Computed values

ωB97M-V//ωB97X-D3(BJ) predicts that gaseous SiBr(NMe2) (name: bromo(dimethylamido)silicon) has a 2S+1 (ground state) of 1.

ωB97M-V//ωB97X-D3(BJ) predicts that gaseous NMe2⁻ (anion of: dimethylaminyl radical) has a 2S+1 (ground state) of 1.

ωB97M-V//ωB97X-D3(BJ) gives gaseous Rh(dmae)⁻ (anion of: (2-dimethylaminoethoxo)rhodium) (remark: a ground state's spin is unsure) a 2S+1 (ground state) of 4.

ωB97M-V//PBE0-D3(BJ) gives gaseous SMe a ground-state 2S+1 of 2.

ωB97M-V//ωB97X-D3(BJ) predicts that gaseous MoI4 has a multiplicity of the electronic ground state of 3.

ωB97M-V//ωB97X-D3(BJ) gives gaseous FeCl2(CO)4⁻ (anion of: tetracarbonyldichloroiron) a 2S+1 (ground state) of 2.

ωB97M-V//PBE0-D3(BJ) gives gaseous MnCp(vtms)(CO)2 (vtms: vinyltrimethylsilane) a ground-state 2S+1 of 1.

ωB97M-V//ωB97X-D3(BJ) predicts that gaseous InH(NMe2)⁻ (anion of: (dimethylamido)hydridoindium) has a 2S+1 (ground state) of 1.